First-principles data

r2SCAN gives PdRhO2(10-11) surface (R-3m) (outermost layer half a layer of Pd, subsurface O) an E_vac − E_F of 5.6 eV.
r2SCAN predicts that V3Cr2Ga(100) surface (P4/mmm) (outermost layer 3 V, subsurface Cr2Ga) has an E_vac − E_F of 3.7 eV.
r2SCAN with HSE06 band edges predicts that H on the O site in monoclinic zirconium(IV) oxide (P2_1/c) (4e (0.43, 0.17, 0.66), under optimal growth conditions for forming this defect) has an E_f(q = +1, E_F = E_VBM) of -3.60 eV, an E_f(q = 0, E_F = E_VBM) of 1.01 eV and an E_f(q = -1, E_F = E_VBM) of 6.12 eV.
r2SCAN predicts that a dilute Ni solute in Pt (Fm-3m) (remark: it replaces Pt) has an enthalpy of solution from the pure element of -0.41 eV, a solution energy E_sol at solute saturation of 0.01 eV, a volume change of the host lattice of -3.0 Å³ per solute atom and a solute magnetic moment of 1.2 Bohr magnetons.
r2SCAN gives a dilute Sn impurity in Ti6O (P-31c) (remark: it replaces Ti) a solution energy E_sol at solute saturation of 1.45 eV and a volume change of the host lattice of 4.8 Å³ per solute atom.
r2SCAN predicts that the (100) surface of Fe2CuGe2 (Pmma) (ending in half a plane of FeCu over FeGe2) has an azimuthally averaged tensile surface stress of 0.4 N/m.
r2SCAN predicts that dibarium trisilicate(001) surface (P2_1/c) (outermost layer O, subsurface Ba, 2 O, BaSi, O, 2 O, Si, 2 O, Si, Si, 2 O, Si, 2 O, O, BaSi and O, from the bulk band edges) has an electron affinity (EA) of 0.4 eV.
r2SCAN with HSE06 band edges gives C on P's site in Mg3P2 (Ia-3) (site 8a at 0 0 0) (remark: further charges may be stable) an E(0/-) - E_VBM of 0.54 eV and an E_CBM - E(0/-) of 1.71 eV.